{"compound": "HfCl4 on the mixed hafnium/nitrogen-terminated HfN (100) surface", "method": "detailed balance with unit sticking on r2SCAN+rVV10//rev-vdW-DF2", "remark": "the same calculation in rev-vdW-DF2 missed its lab check on binding energies; the program warned about an electronic state", "log10 of the desorption rate constant in s⁻¹ (200 °C)": -34.2, "log10 of the desorption rate constant in s⁻¹ (300 °C)": -25.1, "log10 of the desorption rate constant in s⁻¹ (400 °C)": -18.8}
{"compound": "SiO adsorbed on δ-Ni2Si(100) (b < a < c setting) with Ni termination", "method": "detailed balance with unit sticking on r2SCAN+rVV10//rev-vdW-DF2", "remark": "the same calculation in rev-vdW-DF2 missed its lab check on binding energies", "log10 of the desorption rate constant in s⁻¹ (200 °C)": -14.0, "log10 of the desorption rate constant in s⁻¹ (300 °C)": -8.7, "log10 of the desorption rate constant in s⁻¹ (400 °C)": -5.0}
{"compound": "SiH3N(C(CH3)(NCH3))(CH3) on CoSi(100) with mixed Co–Si termination", "method": "detailed balance with unit sticking on r2SCAN+rVV10//rev-vdW-DF2", "remark": "the same calculation in rev-vdW-DF2 missed its lab check on binding energies; some starts fell apart, so it may be short-lived; the slab's lower magnetic state isn't used", "log10 of the desorption rate constant in s⁻¹ (200 °C)": -11.6, "log10 of the desorption rate constant in s⁻¹ (300 °C)": -6.0, "log10 of the desorption rate constant in s⁻¹ (400 °C)": -2.1}
{"compound": "CH3CH2CH3 adsorbed on Ni/Si-terminated NiSi(010) (axes b < a < c)", "method": "detailed balance with unit sticking on optB88-vdW//rev-vdW-DF2", "remark": "the same calculation in rev-vdW-DF2 missed its lab check on binding energies", "log10 of the desorption rate constant in s⁻¹ (200 °C)": 11.3, "log10 of the desorption rate constant in s⁻¹ (300 °C)": 11.9, "log10 of the desorption rate constant in s⁻¹ (400 °C)": 12.3}
{"compound": "Al(CH3)Cl2 adsorbed on Ru(0001)", "method": "detailed balance with unit sticking on RPBE//rev-vdW-DF2", "remark": "the same calculation in rev-vdW-DF2 missed its lab check on binding energies; a bond is so stretched that an adsorbate may be little more than its pieces; some starts fell apart, so it may be short-lived", "log10 of the desorption rate constant in s⁻¹ (200 °C)": 6.8, "log10 of the desorption rate constant in s⁻¹ (300 °C)": 8.5, "log10 of the desorption rate constant in s⁻¹ (400 °C)": 9.6}
{"compound": "CH4(ads) on Cu(111)", "method": "detailed balance with unit sticking on rev-vdW-DF2", "remark": "this method missed its lab check on binding energies", "log10 of the desorption rate constant in s⁻¹ (200 °C)": 11.5, "log10 of the desorption rate constant in s⁻¹ (300 °C)": 11.5, "log10 of the desorption rate constant in s⁻¹ (400 °C)": 11.5}
{"compound": "C2H2 adsorbed on Si-terminated t-MoSi2(112)", "method": "detailed balance with unit sticking on rev-vdW-DF2", "remark": "this method missed its lab check on binding energies", "log10 of the desorption rate constant in s⁻¹ (200 °C)": -6.7, "log10 of the desorption rate constant in s⁻¹ (300 °C)": -2.5, "log10 of the desorption rate constant in s⁻¹ (400 °C)": 0.4}
{"compound": "Ti(C6H6)2 adsorbed on Si-terminated TiSi(210) (axes b < c < a)", "method": "detailed balance with unit sticking on rev-vdW-DF2", "remark": "this method missed its lab check on binding energies", "log10 of the desorption rate constant in s⁻¹ (200 °C)": 6.4, "log10 of the desorption rate constant in s⁻¹ (300 °C)": 8.1, "log10 of the desorption rate constant in s⁻¹ (400 °C)": 9.3}
{"compound": "SiCl2 adsorbed on the Si-terminated Mo3Si(110) surface", "method": "detailed balance with unit sticking on RPBE//rev-vdW-DF2", "remark": "the same calculation in rev-vdW-DF2 missed its lab check on binding energies", "log10 of the desorption rate constant in s⁻¹ (200 °C)": 0.5, "log10 of the desorption rate constant in s⁻¹ (300 °C)": 3.4, "log10 of the desorption rate constant in s⁻¹ (400 °C)": 5.3}
{"compound": "Pt(CH3)2(cod) adsorbed on Si-terminated PtSi(011) (axes b < a < c)", "system": "cod: 1,5-cyclooctadiene", "method": "detailed balance with unit sticking on optB88-vdW//rev-vdW-DF2", "remark": "the same calculation in rev-vdW-DF2 missed its lab check on binding energies", "log10 of the desorption rate constant in s⁻¹ (200 °C)": -3.6, "log10 of the desorption rate constant in s⁻¹ (300 °C)": 0.3, "log10 of the desorption rate constant in s⁻¹ (400 °C)": 2.9}
{"compound": "SiCl2(ads) on Mo(111)", "method": "detailed balance with unit sticking on optB88-vdW//rev-vdW-DF2", "remark": "the same calculation in rev-vdW-DF2 missed its lab check on binding energies; some starts fell apart, so it may be short-lived", "log10 of the desorption rate constant in s⁻¹ (200 °C)": -18.6, "log10 of the desorption rate constant in s⁻¹ (300 °C)": -12.4, "log10 of the desorption rate constant in s⁻¹ (400 °C)": -8.2}
{"compound": "Ta(N(CH3)2)5 adsorbed on N-terminated ε-TaN(10-11)", "method": "detailed balance with unit sticking on rev-vdW-DF2", "remark": "this method missed its lab check on binding energies; some starts fell apart, so it may be short-lived", "log10 of the desorption rate constant in s⁻¹ (200 °C)": -4.4, "log10 of the desorption rate constant in s⁻¹ (300 °C)": 0.4, "log10 of the desorption rate constant in s⁻¹ (400 °C)": 3.8}